Simulation summary

Task: estimate the HSE06 hybrid DFT result for the (010) surface of Cd3ZnS3Se (Cm) (10.2 Å film).
Answer: ionization potential 6.5 eV